{"formula": "monoclinic ReAu3Cu", "sg": "C2/c", "xc": "r2SCAN meta-GGA", "DOS within ~0.2 eV of EF [states/eV per atom]": 0.456, "spin polarization near EF [%]": 21.85, "largest single-site spin moment (m_max) [μ_B]": 1.825}
{"formula": "monoclinic Rb2PbCd2Se4", "sg": "C2/m", "case": "at 6 GPa", "xc": "DFT (PBEsol)", "median energy of optical transitions [eV]": 4.436}
{"formula": "rock-salt ThN", "experimental value": "Debye temperature 284 K (calorimetric)", "xc": "CHGNet 0.3.0 (machine-learned potential)", "aggregate compressional wave velocity VP [km s⁻¹]": 4.867, "polycrystalline shear wave velocity [km s⁻¹]": 2.180, "Debye temperature derived from elastic moduli [K]": 283.2}
{"formula": "tetragonal Hf5SnSi2", "sg": "I4/mcm", "xc": "PET-OMat-S (machine-learned potential)", "compression modulus [GPa]": 124}